Calculated properties

Crystal, Space group, Case, Theory, Result
ZrTiSe2S2, Cm, superlattice period 1 + 1, rVV10, mean atomic volume 23 Å³ per atom
NbIr3, P6_3/mmc, -, mBEEF, heat of formation -0.7 eV/atom
Ti2Tc2NiPdAl2, P-4m2, superlattice period 2 + 2, PBEsol, mean atomic volume 14 Å³ per atom
RbCsKCu3P2, R3m, superlattice period 1 + 1, PBEsol, mean atomic volume 25 Å³ per atom
Ca2Mg4Se3S3, P2/c, superlattice period 2 + 2, HSE06, mean atomic volume 21 Å³ per atom
Fe4Pt6CoNi, P4/mmm, superlattice period 1 + 1, PET-OMat-S (machine-learned potential), C44 105.8 GPa; VRH Poisson's ratio 0.287; longitudinal acoustic velocity (polycrystalline average) 4.370 km s⁻¹; polycrystalline transverse sound velocity 2.389 km s⁻¹; elastic Debye temperature θD 330.8 K
Cu3Ni3Sn2, P-6m2, superlattice period 1 + 1, LDA, mean atomic volume 13 Å³ per atom
ZrSnS2TeSe, Pm, superlattice period 2 + 2, r²SCAN+D3(BJ), mean atomic volume 26 Å³ per atom
marcasite-type RuN2, -, -, WC, mean atomic volume 9 Å³ per atom
AgNi, Cmmm, -, PET-OMat-S (machine-learned potential), elastic Debye temperature θD 287.2 K
Y3PSb2, I4/mmm, -, r²SCAN, D(E) averaged from about 0.4 eV below to about 0.4 eV above EF 0.117 states/eV per atom
NiPtAu2Ag4, Pm, superlattice period 1 + 1, r²SCAN, mean atomic volume 16 Å³ per atom